Simulation summary

CoS (cobalt sulfide) (C2/m, No. 12) / r2SCAN+rVV10 / magnetic moment: 0.00 μB/atom
Zr2TiInO (zirconium titanium indium oxide) (P4/mmm, No. 123) / r2SCAN / magnetic moment: 0.21 μB/atom